Sn2Si3Ge5 in R3m, C at the Ge position (C_{Ge}) (site 4 of 5), 20% C-doped / GGA-PBE / a: 3.968 Å / lattice constant c: 49.63 Å / avg. dopant–NN distance (4 neighbors): 2.300 Å / change in cell volume per atom: -9.967 %
MoNbS2Se2 in P-6m2 / PBE+D3(BJ) / a: 3.290 Å / lattice constant c: 12.21 Å